Simulation summary

N on O's site in amorphous InGaZnO4 of low density (5.24 g/cm³) (charge 0, with N bonded to Ga at 1.86 Å, Ga at 1.89 Å, Zn at 1.96 Å) was studied in r2SCAN meta-GGA (remark: a learned potential made the glass), where its Bader charge of that N equals -1.17 e.